Calculated properties

With DFT-r2SCAN, we obtain for Tb2TiO5 in Pnma a bulk over shear modulus of 2.10, a longitudinal sound speed of 5.99 km/s, a transverse sound speed of 3.23 km/s, a mean sound speed of 3.61 km/s, a Debye temperature of 451 K and a minimum lattice thermal conductivity of 1.2 W/(m K).

With r2SCAN+rVV10, we obtain for AsO2 in P-1 a bulk over shear modulus of 1.46, a longitudinal sound speed of 3.88 km/s, a transverse sound speed of 2.32 km/s, a mean sound speed of 2.57 km/s, a Debye temperature of 324 K and a minimum lattice thermal conductivity of 0.85 W/(m K).

Calculations on Mg4ZnIn5 in P-1 with DFT-r2SCAN (remark: metallic, and in good metals electrons carry most of the heat) yield a bulk over shear modulus of 3.06, a longitudinal sound speed of 3.56 km/s, a transverse sound speed of 1.70 km/s, a mean sound speed of 1.91 km/s, a Debye temperature of 202 K and a minimum lattice thermal conductivity of 0.49 W/(m K).

Calculations on La2Ag2O2TeSe in P4mm with DFT-r2SCAN yield a bulk over shear modulus of 2.05, a longitudinal sound speed of 4.03 km/s, a transverse sound speed of 2.19 km/s, a mean sound speed of 2.45 km/s, a Debye temperature of 263 K and a minimum lattice thermal conductivity of 0.61 W/(m K).